Calculated properties

## bulk Hf0.5Zr0.5O2 (orthorhombic, Pca2_1, No. 29), ordered alloy, at +1% biaxial strain in its (111) plane
PBEsol on r²SCAN+rVV10 geometries results
remark: not checked against measurements
optical permittivity normal to (111): 5.32